| Crystal | Space group | System | Theory | Surface energy γ [J m-2] |
|---|---|---|---|---|
| tetragonal tungsten phosphide (W₃P) | I4̄2m | (110) surface plane | r2SCAN | 1.76 |
| tetragonal titanium tantalum oxide (TiTa₂O₆) | P4₂/mnm | (100) surface plane | r2SCAN | 1.05 |
| (001)-oriented tetragonal intermetallic Fe₈Pt surface | I4/mmm | - | r2SCAN | 2.28 |
| Fe3GaSn2 | P6/mmm | (10-11) surface | r2SCAN | 1.34 |